DFT results

According to r2SCAN+rVV10, In4HgTe2Se (111) (#10) has a surface energy of 0.40 J/m2. According to r²SCAN, the (100) surface of SrNdAlGeO6 (P4/n) has a surface energy of 1.49 J/m2. According to r²SCAN, ThMg2S4 (111) (#62) has a surface energy of 0.68 J/m2. At the r²SCAN level, InScCu2Ba3O5Te2 (111) (#65) shows a surface energy of 0.70 J/m2. At the r²SCAN level, Al2CaSiO6 (11-1) (#5) shows a surface energy of 1.59 J/m2. According to r²SCAN, Al39Ti19Zr2 (101) (#25) has a surface energy of 1.95 J/m2. According to r2SCAN+rVV10, W3KTe3 (001) (#62) has a surface energy of 0.21 J/m2. At the r²SCAN level, PbGaTlHf4N2 (010) (#31) shows a surface energy of 0.36 J/m2. According to r²SCAN, Al3FeNbSc (11-26) (#166) has a surface energy of 1.84 J/m2. At the GGA-PBEsol level, La2NS (10-14) (#166) shows a surface energy of 0.68 J/m2. At the r²SCAN level, the (0001) surface of Hf2Ru5Ga2 (P-3m1) shows a surface energy of 2.33 J/m2. At the r²SCAN level, the (311) surface of Ni2AlO4 (Fd-3m) shows a surface energy of 1.59 J/m2. According to r2SCAN+rVV10, HgAgZr4Hf2 (111) (#47) has a surface energy of 2.04 J/m2. According to r²SCAN, ThSr2O4 (101) (#55) has a surface energy of 0.99 J/m2. According to r²SCAN, L12 AlZr3 (211) has a surface energy of 1.94 J/m2. At the r²SCAN level, MoKO3 (100) (#221) shows a surface energy of 0.92 J/m2. At the r²SCAN level, Ga2Fe6B (11-20) (#189) shows a surface energy of 1.98 J/m2. According to r²SCAN, Co8Ta5Ti3Li3Si8 (010) (#38) (treated as non-magnetic) has a surface energy of 2.88 J/m2. At the r²SCAN level, dizirconium silicide (321) (#140) shows a surface energy of 2.24 J/m2. At the GGA-PBEsol level, the (001) surface of Lu2Co2Ga (Immm) (no spin) shows a surface energy of 1.45 J/m2. At the r²SCAN level, Hf3O (310) (#65) shows a surface energy of 2.01 J/m2. According to r²SCAN, Ni2Sr2GeP (11-1) (#4) (treated as non-magnetic) has a surface energy of 1.06 J/m2. According to r2SCAN+rVV10, In2ZnSiP4 (210) (#7) has a surface energy of 0.86 J/m2. At the r²SCAN level, Pt3W (10-1) (#8) shows a surface energy of 2.44 J/m2. According to r²SCAN, Pt2NiZr3 (100) (#63) (treated as non-magnetic) has a surface energy of 1.97 J/m2. At the r²SCAN level, TlGa9O10H10F20 (010) (#2) shows a surface energy of 0.81 J/m2. According to r2SCAN+rVV10, Pt3Te8 (10-10) (#148) has a surface energy of 0.45 J/m2. According to GGA-PBEsol, Pt2TiMg (331) (#225) has a surface energy of 1.49 J/m2. At the r²SCAN level, Bi4Sr9Ba3I4Br8 (110) (#123) shows a surface energy of 0.46 J/m2. According to r²SCAN, the (032) surface of Mg3Pt5B (Pmc21) has a surface energy of 1.62 J/m2. According to r²SCAN, the (10-11) surface of HfTa2Co2CuInSn2 (P3m1) (no spin) (remark: may be polar) has a surface energy of 2.03 J/m2. According to GGA-PBEsol, the (210) surface of perovskite-type YRh3B (Pm-3m) has a surface energy of 2.53 J/m2.